Simulation summary

compound, space group, method, density of states within about 0.4 eV of the Fermi level [states/eV per atom]
Ga2CO, "R3m, no. 160", DFT (PBEsol), 0.114